First-principles data

According to MACE-MPA-0 (machine-learned potential), the Pt-Au-Cu compound Pt6AuCu5 (Immm) has a shear modulus (Hill average) of 55.44 GPa, a Young's modulus (Hill average) of 150.2 GPa, a Poisson's ratio (Hill average) of 0.355, a longitudinal speed of sound in a polycrystal of 3.897 km/s, a transverse speed of sound in a polycrystal of 1.848 km/s and an elastic Debye temperature of 254.6 K.
According to DFT-r2SCAN, KRb5Br6 (Cm) has a shear modulus (Hill average) of 6.67 GPa, a Young's modulus (Hill average) of 17.27 GPa, an energy of mixing from RbBr and KBr in the R3m structure of 0.679 meV/atom, a Poisson's ratio (Hill average) of 0.294, a longitudinal speed of sound in a polycrystal of 2.666 km/s and a transverse speed of sound in a polycrystal of 1.439 km/s.
At the PET-MAD-S 1.6 (machine-learned potential) level, the La-Al-Ga compound La3AlGa3 (Imm2) shows a shear modulus (Hill average) of 20.58 GPa, a Young's modulus (Hill average) of 55.16 GPa, a highest zone-centre vibration of the computed cell of 284.4 cm⁻¹, an energy of mixing from La3Ga4 and La3Al4 in the Immm structure of -10.89 meV/atom, a Poisson's ratio (Hill average) of 0.340 and a longitudinal speed of sound in a polycrystal of 3.803 km/s.
According to DFT-PBEsol, In3P2As (Pmn2_1) has a shear modulus (Hill average) of 30.33 GPa, a Young's modulus (Hill average) of 78.43 GPa, a Poisson's ratio (Hill average) of 0.293, a Vickers hardness (empirical estimate) of 4.580 GPa and a longitudinal speed of sound in a polycrystal of 4.518 km/s.
According to PET-MAD-S 1.6 (machine-learned potential), the Sc-Pt-Ga compound Sc5Pt4Ga (P4/mmm) has a shear modulus (Hill average) of 37.90 GPa, a Young's modulus (Hill average) of 102.1 GPa, an elastic constant C11 of 143.2 GPa, an elastic constant C12 of 93.82 GPa, an elastic constant C13 of 98.39 GPa and an elastic constant C33 of 131.7 GPa.
According to DFT-PBEsol, MgCd2ZnS3Te (Pm) has a shear modulus (Hill average) of 18.25 GPa, a Young's modulus (Hill average) of 49.47 GPa, a highest zone-centre vibration of the computed cell of 334.3 cm⁻¹, an energy of mixing from Cd3ZnS3Te and Mg3ZnS3Te in the Pm structure of 6.133 meV/atom, a Poisson's ratio (Hill average) of 0.355 and a longitudinal speed of sound in a polycrystal of 4.249 km/s.
According to DFT-PBEsol, wulfenite (PbMoO4) (I4_1/a) has a shear modulus (Hill average) of 26.30 GPa, a Young's modulus (Hill average) of 70.62 GPa, an elastic constant C11 of 113.1 GPa, an elastic constant C12 of 69.94 GPa, an elastic constant C13 of 54.44 GPa and an elastic constant C33 of 96.37 GPa. Experimentally, it has a shear modulus of 25 GPa (wulfenite, single crystal, 298 K, isotropic average), a Young's modulus of 66 GPa, a C11 of 108 GPa (single crystal, 293 K), a C12 of 68.3 GPa (single crystal), a C13 of 51 GPa (wulfenite, single crystal, 298 K) and a C33 of 92 GPa (wulfenite, 298 K).
At the SevenNet-l3i5 (machine-learned potential) level, CdSrCa3O5 (Cm) shows a shear modulus (Hill average) of 56.49 GPa, a Young's modulus (Hill average) of 142.1 GPa, a highest zone-centre vibration of the computed cell of 442.7 cm⁻¹, an energy of mixing from CdSr4O5 and CdCa4O5 in the C2/m structure of 14.08 meV/atom, a Poisson's ratio (Hill average) of 0.258 and a longitudinal speed of sound in a polycrystal of 6.197 km/s.
According to PET-MAD-S 1.6 (machine-learned potential), Ca4Ag16Bi3Sb (calcium silver bismuth antimonide) (P-43m) has a shear modulus (Hill average) of 18.39 GPa, a Young's modulus (Hill average) of 50.48 GPa, a highest zone-centre vibration of the computed cell of 203.9 cm⁻¹, an energy of mixing from CaAg4Bi and CaAg4Sb in the F-43m structure of -0.390 meV/atom, a Poisson's ratio (Hill average) of 0.373 and a longitudinal speed of sound in a polycrystal of 3.247 km/s.
According to MACE-MPA-0 (machine-learned potential), the Zr-Cr-Zn compound Zr4CrZn3 (P4/mmm) has a shear modulus (Hill average) of 42.91 GPa, a Young's modulus (Hill average) of 113.0 GPa, an elastic constant C11 of 137.7 GPa, an elastic constant C12 of 79.96 GPa, an elastic constant C13 of 83.85 GPa and an elastic constant C33 of 153.6 GPa.
According to PET-OMAD-S (machine-learned potential), MgRh6SiAs3 (P-6m2) has a shear modulus (Hill average) of 61.46 GPa, a Young's modulus (Hill average) of 166.4 GPa, an elastic constant C11 of 291.3 GPa, an elastic constant C12 of 147.1 GPa, an elastic constant C13 of 149.0 GPa and an elastic constant C33 of 239.0 GPa.
According to DFT-PBEsol, CsRb2Cr3Se6 (cesium rubidium chromium selenide) (Cm) has a shear modulus (Hill average) of 27.75 GPa, a Young's modulus (Hill average) of 69.92 GPa, a highest zone-centre vibration of the computed cell of 256.1 cm⁻¹, a largest spin moment on one atom of 2.986 μB, an energy of mixing from RbCrSe2 and CsCrSe2 in the R3m structure of 3.310 meV/atom and a Poisson's ratio (Hill average) of 0.260.
At the DFT-PBEsol level, PbSi2Ge3 (C2221) shows a shear modulus (Hill average) of 41.97 GPa, a Young's modulus (Hill average) of 103.4 GPa, a highest zone-centre vibration of the computed cell of 395.7 cm⁻¹, a Poisson's ratio (Hill average) of 0.232, a longitudinal speed of sound in a polycrystal of 4.670 km/s and a transverse speed of sound in a polycrystal of 2.757 km/s.
At the MACE-MPA-0 (machine-learned potential) level, Cs2CdGeS3O (P1) shows a shear modulus (Hill average) of 8.12 GPa, a Young's modulus (Hill average) of 21.88 GPa, a highest zone-centre vibration of the computed cell of 653.1 cm⁻¹, a Poisson's ratio (Hill average) of 0.347, a longitudinal speed of sound in a polycrystal of 2.969 km/s and a transverse speed of sound in a polycrystal of 1.437 km/s.
At the MACE-MPA-0 (machine-learned potential) level, MoRuGe (molybdenum ruthenium germanide) (P-6m2) shows a shear modulus (Hill average) of 62.84 GPa, a Young's modulus (Hill average) of 176.4 GPa, an elastic constant C11 of 441.6 GPa, an elastic constant C12 of 350.4 GPa, an elastic constant C13 of 171.5 GPa and an elastic constant C33 of 481.1 GPa.
According to MACE-MPA-0 (machine-learned potential), PbSnSSe (R3m) has a shear modulus (Hill average) of 18.76 GPa, a Young's modulus (Hill average) of 49.44 GPa, an elastic constant C11 of 71.04 GPa, an elastic constant C12 of 29.92 GPa, an elastic constant C13 of 36.62 GPa and an elastic constant C33 of 58.31 GPa.